{"formula": "ZrSiO4", "sg": "I41/amd", "case": "Sb on Si's site", "xc": "DD-RSH-CAM", "remark": "this charge state isn't settled", "nearest-neighbour Sb–O distance, charge state +1 [Å]": 1.82, "off-centre displacement of the Sb atom at charge +1 [Å]": 0.00, "nearest-neighbour Sb–O distance, charge state -1 [Å]": 1.97, "off-centre displacement of the Sb atom at charge -1 [Å]": 0.50, "nearest-neighbour Sb–O distance, charge state -3 [Å]": 1.96, "off-centre displacement of the Sb atom at charge -3 [Å]": 0.56}